Relaxed structures from a DFT study of these cases:
- a regular As-As bond with added 2 H near the interface of Al2O3 on As-terminated In0.5Ga0.5As(001)
- a regular As-As bond near the interface of Al2O3 on As-terminated In0.5Ga0.5As(001)

They can include metastable forms and reference structures, such as a clean host or a free molecule. Learned potentials proposed many of the starting structures, and made any amorphous part.

A periodic cell (Al58As56Ga24H6In24O81, charge +2), relaxed in r2SCAN:
249
Lattice="11.849 0 0 0 11.7451 0 -0.5169 -0.4714 31.2563" pbc="T T T"
As 0.892 0.699 0.194
As 7.961 2.113 0.195
As 4.186 4.754 0.207
As 8.102 7.734 0.228
H 5.295 5.779 0.38
As 10.772 5.052 0.583
As 0.839 6.673 0.579
As 3.388 9.362 0.639
As 9.617 9.697 0.569
In 0.016 2.706 1.566
Ga 2.641 11.51 1.623
Ga 8.53 0.051 1.69
In 5.736 2.98 1.683
In 5.643 8.81 1.721
In 11.695 8.747 1.945
Ga 2.701 5.731 1.963
Ga 8.944 6.082 1.999
As 4.121 1.334 3
As 10.079 1.424 3.091
As 7.401 4.444 3.132
As 7.302 10.212 3.183
As 1.419 4.144 3.285
As 4.181 7.201 3.285
As 1.421 10.214 3.365
As 10.188 7.375 3.574
In 5.674 -0.052 4.644
Ga 8.704 2.863 4.605
In 11.587 -0.053 4.712
Ga 2.848 2.739 4.686
Ga 2.798 8.684 4.749
In 5.755 5.736 4.761
In 11.738 5.669 4.815
Ga 8.669 8.803 4.824
As 7.33 1.394 6.082
As 1.435 1.341 6.157
As 4.165 4.223 6.171
As 10.035 4.256 6.176
As 1.453 7.215 6.205
As 7.307 7.273 6.196
As 4.153 10.191 6.163
As 10.048 10.241 6.234
Ga 8.671 -0.041 7.639
In 11.687 2.817 7.642
Ga 2.806 5.729 7.634
Ga 8.688 5.783 7.635
In 5.765 2.794 7.668
In 5.729 8.739 7.691
In 11.665 8.695 7.657
Ga 2.777 11.621 7.653
As 4.153 1.33 9.123
As 10.068 1.367 9.091
As 1.421 4.305 9.096
As 7.333 4.319 9.105
As 4.141 7.202 9.087
As 10.049 7.232 9.109
As 1.422 10.16 9.115
As 7.344 10.223 9.112
Ga 8.726 2.852 10.542
In 5.759 -0.105 10.642
In 11.659 -0.108 10.572
Ga 2.787 2.832 10.555
In 11.632 5.736 10.579
In 5.71 5.76 10.602
Ga 2.774 8.643 10.563
Ga 8.698 8.74 10.583
As 1.391 1.407 12.002
As 7.375 1.436 12.037
As 1.372 7.201 12.025
As 7.31 7.255 12.02
As 4.183 10.068 12.009
As 10.078 4.235 12.064
As 4.129 4.267 12.075
As 10.087 10.186 12.061
Ga 2.791 -0.138 13.314
Ga 8.662 5.742 13.418
Ga 8.766 0.003 13.496
Ga 2.678 5.699 13.502
In -0.181 8.679 13.537
In -0.162 2.811 13.615
In 5.799 2.867 13.575
In 5.754 8.656 13.619
As 4.138 1.266 14.79
As 1.44 10.271 14.84
As 9.975 7.162 14.89
As 7.422 10.286 14.898
As 4.011 7.136 14.96
As 1.394 4.268 15.149
As 7.322 4.449 15.062
As 10.136 1.356 15.152
Ga 8.795 8.804 16.333
Ga 2.848 8.873 16.307
In 5.625 -0.189 16.358
Ga 2.784 2.54 16.411
Ga 8.704 2.951 16.453
In 11.533 5.801 16.492
In -0.086 -0.218 16.631
In 5.524 5.734 16.597
As 0.763 7.983 17.521
As 6.595 7.984 17.524
H 8.417 0.343 17.711
As 7.313 1.384 17.729
As 2.135 0.6 17.789
As 4.566 3.511 17.769
As 4.692 9.629 17.89
As 10.653 9.477 17.95
As 9.982 4.513 18.235
H 1.09 7.691 18.972
Al 2.997 3.952 19.43
O 9.565 -0.267 19.718
O 1.393 4.653 19.743
Al -0.177 3.726 19.833
O 6.87 5.876 19.828
O -0.016 1.936 19.945
Al 6.903 7.826 19.915
Al 8.628 5.699 19.966
Al 1.575 1.047 20.082
Al 7.436 1.739 20.145
O 6.912 9.591 20.2
O 4.465 0.372 20.322
Al 10.377 1.03 20.445
O 8.749 7.464 20.44
O 9.11 2.314 20.492
Al 8.287 10.658 20.503
Al 5.561 10.801 20.532
O 3.807 5.146 20.579
Al 4.497 1.988 20.743
O 2.722 2.514 20.7
O 6.096 2.815 20.697
O 7.074 0.163 20.894
Al 5.467 5.73 20.877
Al 2.108 5.827 21.033
O 5.434 7.494 21.085
O 1.147 -0.121 21.292
O 2.603 7.505 21.397
O 11.137 3.826 21.571
O 8.759 4.953 21.603
O 0.351 6.378 21.579
Al 9.824 8.242 21.674
O -0.328 8.884 21.839
O 9.1 9.866 21.871
Al 9.327 3.299 21.975
Al 4.116 8.306 21.979
O 4.679 10.028 21.96
O 10.487 0.705 22.23
Al 0.642 10.384 22.346
O 6.255 5.138 22.421
Al 1.051 7.83 22.377
O 4.425 2.664 22.503
Al 6.179 3.338 22.453
O 1.947 4.743 22.497
O 7.786 2.559 22.63
Al 0.15 4.976 22.594
Al 2.692 3.169 22.665
Al 7.955 5.891 22.916
O 9.303 7.16 23.041
O 1.899 9.37 23.032
Al 9.736 10.886 23.155
Al 11.416 1.798 23.288
O 1.24 2.375 23.293
Al 4.758 10.982 23.506
O 10.088 2.929 23.633
O 5.882 0.74 23.748
O 4.081 7.705 23.696
O 11.397 10.73 23.792
O 8.46 0.027 23.962
Al 7.463 1.484 23.986
O 3.517 0.517 24.083
O 1.22 7.246 24.075
O 6.134 3.162 24.326
O 11.406 5.136 24.295
O 7.089 7.014 24.271
O 6.092 9.978 24.293
Al 4.625 1.947 24.402
O 8.361 4.856 24.394
Al 2.558 8.539 24.534
O 9.023 9.434 24.533
O 3.208 3.289 24.596
Al 8.792 7.72 24.664
Al 9.967 4.19 24.849
Al 5.374 7.176 24.754
O 3.727 9.968 24.812
Al 7.669 10.452 24.866
O -0.083 1.4 25.013
Al 6.702 4.666 25.087
Al 1.517 2.388 25.166
O 5.118 5.478 25.282
Al 0.839 5.982 25.278
Al -0.149 -0.301 25.366
Al 2.981 -0.302 25.626
O 7.914 1.659 25.773
Al 3.615 4.589 25.782
O 2.492 5.88 25.925
Al 5.266 9.878 25.912
O 1.32 10.724 25.936
O 2.438 1.299 26.246
O 4.949 1.98 26.242
O 0.966 3.697 26.2
O 9.373 7.143 26.2
O 5.284 8.121 26.273
O 2.202 8.424 26.3
O 9.898 3.391 26.425
O 10.296 -0.062 26.452
Al 9.548 1.581 26.524
O 7.045 10.332 26.514
Al 6.576 2.357 26.711
O 6.904 4.128 26.746
O 0.293 6.616 26.857
O 4.361 11.11 26.853
Al 10.658 7.423 27.348
H 8.351 8.101 27.339
Al 1.113 9.54 27.343
O 3.506 3.829 27.433
Al 2.121 6.97 27.42
O 11.115 9.147 27.385
Al 3.512 2.01 27.489
Al 1.125 3.596 27.938
Al 5.041 7.654 27.97
Al 10.593 10.77 27.987
Al 9.768 3.566 28.239
O 3.768 6.503 28.222
O 8.068 8.425 28.227
Al 7.555 10.11 28.178
O 9.424 1.82 28.316
Al 6.833 4.855 28.348
O 6.451 6.591 28.326
O 6.925 2.024 28.38
H 7.219 7.276 28.417
O 0.429 11.104 28.363
O 1.85 2.085 28.582
O 1.756 8.414 28.646
Al 4.688 11.235 28.619
O -0.462 4 28.738
O 1.713 5.187 28.726
O 8.987 11.042 28.69
O 4.645 9.161 28.772
O 4.45 1.348 28.879
O 8.53 4.721 28.887
Al 3.637 4.857 28.955
O 10.521 6.614 28.98
O 6.47 11.199 29.002
Al 8.012 0.811 29.184
O 5.467 4.119 29.176
O 2.936 11.035 29.176
Al 1.517 0.444 29.32
Al 0.106 5.571 29.494
Al 3.012 9.274 29.589
Al 5.691 2.357 29.652
Al 9.202 5.971 30.063
H 9.591 9.355 30.404

A periodic cell (Al58As56Ga24H6In24O81, charge +2), relaxed in r2SCAN:
249
Lattice="11.849 0 0 0 11.7451 0 -0.5169 -0.4714 31.2563" pbc="T T T"
As 0.887 0.724 0.172
As 7.931 2.169 0.236
As 4.149 4.677 0.176
As 8.111 7.695 0.33
As 10.693 4.94 0.422
H 5.258 5.696 0.375
As 0.753 6.565 0.578
As 3.414 9.33 0.592
As 9.61 9.666 0.699
In 11.816 2.766 1.525
Ga 2.607 11.446 1.586
In 5.685 2.943 1.738
In 5.68 8.773 1.661
Ga 8.513 0.106 1.768
Ga 9.005 5.926 1.936
Ga 2.661 5.677 1.95
In 11.695 8.604 2.036
As 4.085 1.264 3.002
As 10.115 1.421 3.113
As 7.391 4.4 3.138
As 4.189 7.161 3.231
As 7.305 10.176 3.178
As 1.424 4.081 3.298
As 1.421 10.156 3.352
As 10.141 7.239 3.593
Ga 8.698 2.827 4.616
In 5.671 11.654 4.644
Ga 2.849 2.691 4.695
In 5.739 5.706 4.746
Ga 2.818 8.632 4.724
In 11.596 11.639 4.708
In 11.756 5.599 4.832
Ga 8.668 8.74 4.819
As 7.329 1.35 6.084
As 1.433 1.292 6.16
As 4.17 4.181 6.168
As 10.033 4.208 6.191
As 1.465 7.175 6.193
As 7.294 7.228 6.196
As 4.155 10.142 6.156
As 10.051 10.185 6.22
Ga 8.672 -0.094 7.629
In 11.685 2.765 7.649
Ga 2.808 5.687 7.628
Ga 8.686 5.743 7.634
In 11.673 8.649 7.648
Ga 2.778 11.573 7.648
In 5.769 2.757 7.669
In 5.725 8.697 7.693
As 4.154 1.288 9.116
As 10.063 1.315 9.089
As 1.42 4.265 9.09
As 7.334 4.28 9.106
As 4.138 7.16 9.087
As 10.05 7.194 9.103
As 1.423 10.116 9.112
As 7.343 10.181 9.109
Ga 2.788 2.792 10.548
Ga 8.727 2.81 10.537
In 11.662 -0.15 10.569
In 5.759 -0.143 10.638
In 5.71 5.722 10.601
In 11.632 5.697 10.573
Ga 2.774 8.602 10.563
Ga 8.7 8.701 10.578
As 1.391 1.371 11.996
As 7.373 1.402 12.033
As 1.37 7.162 12.022
As 7.31 7.22 12.015
As 4.183 10.032 12.006
As 4.128 4.228 12.068
As 10.079 4.196 12.059
As 10.085 10.151 12.056
Ga 2.792 -0.171 13.31
Ga 8.662 5.706 13.41
Ga 8.767 -0.028 13.489
Ga 2.678 5.66 13.496
In -0.182 8.647 13.528
In -0.159 2.777 13.611
In 5.798 2.834 13.57
In 5.754 8.623 13.616
As 4.137 1.237 14.788
As 1.433 10.244 14.832
As 9.972 7.132 14.877
As 7.421 10.26 14.89
As 4.008 7.099 14.953
As 10.135 1.326 15.147
As 1.396 4.235 15.146
As 7.32 4.418 15.057
Ga 2.846 8.845 16.29
Ga 8.792 8.775 16.319
In 5.625 -0.217 16.356
Ga 2.782 2.505 16.412
Ga 8.704 2.924 16.448
In 11.534 5.777 16.476
In -0.089 -0.245 16.63
In 5.524 5.704 16.594
As 0.757 7.96 17.509
As 6.585 7.967 17.5
H 8.418 0.32 17.717
As 7.314 1.36 17.732
As 2.13 0.571 17.792
As 4.562 3.482 17.776
As 10.645 9.449 17.94
As 4.675 9.602 17.875
As 9.977 4.508 18.221
H 1.083 7.664 18.959
Al 2.993 3.963 19.424
O 9.6 -0.253 19.717
O 1.392 4.67 19.733
Al -0.182 3.748 19.828
O 6.872 5.89 19.811
O -0.016 1.963 19.937
Al 8.63 5.712 19.938
Al 6.91 7.845 19.887
Al 1.565 1.067 20.072
Al 7.452 1.751 20.145
O 6.928 9.617 20.164
O 4.497 0.388 20.32
O 8.755 7.484 20.401
Al 10.388 1.052 20.455
O 9.119 2.331 20.495
Al 8.311 10.673 20.481
O 3.809 5.167 20.557
Al 5.602 10.834 20.553
Al 4.503 2.012 20.723
O 2.718 2.521 20.69
O 6.113 2.822 20.695
O 7.11 0.177 20.908
Al 5.47 5.748 20.86
Al 2.115 5.848 21.018
O 5.446 7.516 21.063
O 1.115 -0.09 21.284
O 2.614 7.532 21.371
O 11.138 3.846 21.569
O 8.758 4.961 21.571
O 0.362 6.401 21.564
Al 9.821 8.263 21.646
O -0.331 8.909 21.826
Al 4.131 8.339 21.948
O 9.095 9.886 21.869
Al 9.331 3.319 21.984
O 4.736 10.053 21.981
O 10.467 0.739 22.249
Al 1.061 7.864 22.344
Al 0.63 10.412 22.339
Al 6.192 3.344 22.447
O 6.259 5.151 22.402
O 4.422 2.7 22.484
O 1.951 4.758 22.479
O 7.802 2.563 22.644
Al 0.157 4.999 22.583
Al 2.683 3.18 22.662
Al 7.955 5.901 22.877
O 9.275 7.179 22.991
O 1.913 9.413 22.993
Al 9.725 10.903 23.158
Al 11.398 1.833 23.307
O 1.229 2.388 23.302
Al 4.799 11.029 23.516
O 5.889 0.792 23.707
O 10.094 2.982 23.655
O 4.093 7.75 23.66
O 11.387 10.749 23.795
O 8.492 0.036 24.05
Al 7.472 1.491 24.004
O 1.241 7.295 24.042
O 3.534 0.561 24.068
O 6.134 3.196 24.316
O 8.361 4.873 24.349
O 11.432 5.168 24.284
O 7.08 7.012 24.277
Al 4.631 1.995 24.381
O 6.141 10.086 24.374
Al 2.583 8.586 24.488
O 9.058 9.417 24.532
O 3.195 3.31 24.583
Al 8.809 7.698 24.64
Al 5.355 7.187 24.733
O 3.751 10.014 24.794
Al 9.968 4.263 24.871
O -0.11 1.422 25.03
Al 6.698 4.728 25.037
Al 7.74 10.432 24.966
Al 1.506 2.412 25.172
O 5.091 5.495 25.231
Al 0.856 6.042 25.243
Al -0.161 -0.278 25.364
Al 3.007 -0.251 25.6
O 7.864 1.661 25.821
Al 3.607 4.612 25.76
O 2.502 5.912 25.896
Al 5.266 9.878 25.924
O 1.342 10.768 25.885
O 9.538 7.003 26.036
O 2.438 1.324 26.249
O 4.927 2.028 26.228
O 0.953 3.708 26.209
O 5.211 8.137 26.23
O 2.246 8.465 26.25
O 9.845 3.429 26.445
O 10.284 -0.015 26.525
Al 9.509 1.638 26.549
O 7.165 10.131 26.62
Al 6.536 2.449 26.71
O 6.881 4.195 26.696
O 0.354 6.677 26.829
O 4.425 11.163 26.835
Al 10.698 7.483 27.215
O 11.19 9.203 27.273
Al 1.199 9.577 27.279
O 3.499 3.882 27.421
Al 2.135 7.023 27.385
Al 3.495 2.07 27.483
Al 1.081 3.637 27.947
Al 5.054 7.675 27.939
Al 10.749 10.779 27.96
O 3.733 6.577 28.231
O 6.468 6.695 28.17
H 7.468 7.646 28.2
O 9.3 1.856 28.343
Al 9.666 3.677 28.271
Al 6.768 4.993 28.263
Al 7.621 9.957 28.291
O 0.55 11.127 28.334
O 6.828 2.233 28.421
Al 4.757 -0.431 28.594
O 1.851 2.133 28.586
O 8.231 8.29 28.554
O 1.827 8.499 28.6
O 11.322 4.058 28.69
O 1.666 5.216 28.741
O 4.759 9.235 28.741
O 8.489 4.978 28.768
O 4.464 1.413 28.868
Al 3.586 4.928 28.939
O 10.542 6.781 28.889
O 9.194 10.847 28.906
O 6.634 11.294 28.924
Al 7.839 1.008 29.219
O 5.412 4.288 29.159
O 3.029 11.092 29.192
Al 1.587 0.485 29.34
Al 0.006 5.617 29.479
Al 8.875 6.656 29.535
Al 3.091 9.324 29.563
Al 5.571 2.551 29.703
H 9.333 10.533 29.839
H 9.836 9.148 30.61

A periodic cell (Al58As56Ga24H6In24O81, charge +2), relaxed in r2SCAN:
249
Lattice="11.849 0 0 0 11.7451 0 -0.5169 -0.4714 31.2563" pbc="T T T"
As 0.923 0.643 0.161
As 7.947 2.146 0.223
As 4.13 4.705 0.171
As 8.091 7.727 0.232
H 5.24 5.722 0.385
As 0.683 6.554 0.469
As 3.464 9.302 0.584
As 9.588 9.671 0.678
As 10.753 4.857 0.841
In 5.75 8.716 1.61
Ga 2.65 11.397 1.595
Ga 8.503 0.062 1.747
In 0.086 2.569 1.66
In 5.672 2.95 1.707
Ga 2.636 5.707 1.89
Ga 8.852 6.041 1.961
In 11.674 8.6 1.974
As 4.076 1.277 2.995
As 10.079 1.373 3.141
As 7.351 4.405 3.141
As 4.169 7.172 3.203
As 7.264 10.183 3.187
As 1.431 4.124 3.305
As 1.399 10.13 3.33
As 10.114 7.282 3.581
Ga 8.685 2.834 4.619
In 5.647 11.661 4.645
Ga 2.847 2.708 4.701
In 5.691 5.713 4.742
Ga 2.806 8.63 4.709
In 11.585 11.603 4.72
In 11.712 5.621 4.834
Ga 8.637 8.773 4.819
As 1.416 1.294 6.144
As 7.309 1.357 6.082
As 4.129 10.146 6.15
As 4.156 4.183 6.186
As 10.011 4.214 6.192
As 1.448 7.18 6.184
As 7.269 7.234 6.18
As 10.031 10.18 6.241
Ga 8.655 -0.083 7.632
In 11.672 2.765 7.642
Ga 2.782 5.691 7.63
Ga 8.657 5.754 7.63
Ga 2.761 11.579 7.643
In 5.759 2.759 7.679
In 11.66 8.645 7.658
In 5.706 8.703 7.685
As 4.136 1.29 9.115
As 10.047 1.325 9.089
As 1.399 4.266 9.089
As 7.317 4.291 9.11
As 4.118 7.168 9.081
As 10.028 7.195 9.103
As 1.405 10.125 9.11
As 7.322 10.187 9.105
Ga 2.771 2.797 10.547
Ga 8.711 2.82 10.539
In 5.741 -0.14 10.639
In 11.643 -0.143 10.57
In 5.689 5.732 10.601
In 11.611 5.698 10.573
Ga 2.757 8.611 10.561
Ga 8.68 8.708 10.576
As 1.374 1.377 11.995
As 7.357 1.408 12.029
As 1.352 7.169 12.015
As 7.291 7.227 12.015
As 4.165 10.037 12.006
As 4.111 4.234 12.066
As 10.061 4.202 12.062
As 10.066 10.156 12.054
Ga 2.776 -0.164 13.311
Ga 8.644 5.714 13.411
Ga 8.75 -0.021 13.488
Ga 2.661 5.668 13.491
In -0.198 8.653 13.526
In -0.175 2.782 13.612
In 5.784 2.841 13.569
In 5.739 8.631 13.618
As 4.122 1.244 14.785
As 1.416 10.25 14.83
As 3.991 7.106 14.948
As 9.956 7.14 14.876
As 7.404 10.27 14.891
As 10.118 1.331 15.146
As 1.38 4.245 15.141
As 7.305 4.424 15.057
Ga 8.775 8.783 16.318
Ga 2.832 8.853 16.287
In 5.608 -0.207 16.359
Ga 2.767 2.518 16.406
Ga 8.69 2.929 16.449
In 11.52 5.787 16.475
In -0.104 -0.238 16.63
In 5.506 5.712 16.591
As 0.744 7.967 17.511
As 6.569 7.973 17.497
H 8.404 0.326 17.717
As 7.301 1.367 17.736
As 2.117 0.582 17.783
As 4.547 3.492 17.767
As 10.63 9.456 17.938
As 4.66 9.607 17.871
As 9.973 4.51 18.22
H 1.069 7.669 18.962
Al 2.988 3.965 19.431
O 9.592 -0.235 19.713
O 1.39 4.677 19.74
Al -0.183 3.759 19.833
O 6.865 5.898 19.806
O -0.018 1.973 19.94
Al 8.623 5.719 19.931
Al 6.905 7.852 19.884
Al 1.56 1.073 20.066
Al 7.443 1.758 20.151
O 6.924 9.623 20.162
O 4.49 0.381 20.309
O 8.756 7.492 20.382
Al 10.384 1.066 20.457
O 9.113 2.343 20.49
Al 8.309 10.682 20.478
O 3.806 5.167 20.561
Al 5.597 10.833 20.56
Al 4.487 1.998 20.733
O 2.711 2.518 20.691
O 6.091 2.82 20.691
O 7.104 0.181 20.912
Al 5.464 5.753 20.857
Al 2.117 5.844 21.035
O 5.446 7.521 21.067
O 1.128 -0.09 21.276
O 2.622 7.524 21.397
O 11.135 3.866 21.57
O 8.743 4.973 21.565
O 0.372 6.406 21.585
Al 9.836 8.266 21.623
O -0.315 8.916 21.828
O 9.111 9.889 21.849
Al 9.325 3.336 21.975
Al 4.136 8.335 21.969
O 4.725 10.052 21.98
O 10.473 0.752 22.248
Al 0.652 10.418 22.34
Al 6.176 3.348 22.439
O 6.242 5.15 22.397
Al 1.068 7.868 22.365
O 4.41 2.674 22.495
O 1.949 4.74 22.488
O 7.791 2.573 22.626
Al 0.16 5.003 22.6
Al 2.674 3.162 22.693
Al 7.935 5.921 22.868
O 9.292 7.18 22.962
O 1.929 9.416 23.008
Al 9.742 10.899 23.147
Al 11.377 1.839 23.332
O 1.219 2.366 23.346
Al 4.799 11.004 23.528
O 10.085 3.012 23.646
O 5.897 0.765 23.736
O 4.1 7.747 23.686
O 11.407 10.77 23.789
O 8.492 0.046 23.998
Al 7.478 1.498 23.986
O 3.536 0.54 24.083
O 1.231 7.317 24.073
O 7.093 7.059 24.217
O 6.121 3.179 24.304
O 8.33 4.886 24.341
O -0.403 5.183 24.302
O 6.138 10.023 24.336
Al 4.633 1.972 24.391
Al 2.59 8.586 24.511
O 9.068 9.445 24.507
O 3.196 3.303 24.602
Al 8.815 7.726 24.595
Al 5.392 7.21 24.743
Al 9.954 4.313 24.849
O 3.769 9.995 24.82
Al 7.727 10.454 24.905
Al 6.682 4.694 25.037
O -0.171 1.434 25.075
Al 1.494 2.408 25.213
O 5.102 5.51 25.227
Al 0.831 6.088 25.292
Al -0.158 -0.293 25.378
Al 3.02 -0.268 25.622
O 7.919 1.687 25.783
Al 3.611 4.624 25.761
O 2.484 5.905 25.921
Al 5.306 9.87 25.938
O 1.351 10.755 25.892
O 9.565 7.003 25.961
O 4.947 1.999 26.234
O 2.441 1.313 26.27
O 0.956 3.69 26.259
O 5.345 8.117 26.282
O 2.266 8.447 26.275
O 9.878 3.47 26.402
O 10.285 -0.038 26.525
Al 9.591 1.659 26.488
O 7.139 10.281 26.558
Al 6.569 2.402 26.696
O 6.848 4.162 26.691
O 4.427 11.14 26.847
O 0.328 6.699 26.904
Al 10.634 7.545 27.205
O 11.212 9.231 27.28
Al 1.213 9.559 27.298
O 3.52 3.883 27.423
Al 2.199 7.002 27.43
Al 3.518 2.069 27.487
Al 1.112 3.661 27.99
Al 5.263 7.637 28.008
Al 10.752 10.799 27.984
Al 9.703 3.701 28.199
O 3.874 6.563 28.223
Al 7.629 10.025 28.211
O 9.372 1.897 28.287
Al 6.794 4.855 28.304
O 0.568 11.132 28.347
O 6.887 2.201 28.405
O 6.663 6.604 28.366
O 8.403 8.54 28.457
O 1.88 2.147 28.62
O 1.866 8.475 28.622
Al 4.794 11.301 28.595
O 11.338 4.106 28.715
O 1.697 5.307 28.692
O 8.5 4.886 28.763
O 10.345 6.777 28.805
O 4.831 9.206 28.758
O 6.646 -0.427 28.92
O 4.483 1.393 28.864
Al 3.643 4.926 28.939
O 9.196 11.058 28.938
Al 8.453 6.882 29.071
Al 7.952 0.986 29.184
O 5.42 4.201 29.192
O 3.064 11.067 29.197
Al 1.629 0.474 29.338
Al -0.053 5.768 29.275
Al 3.158 9.296 29.555
Al 5.634 2.466 29.694
H 9.278 10.633 29.831
H 9.738 9.226 30.56
H 9.694 4.309 30.695
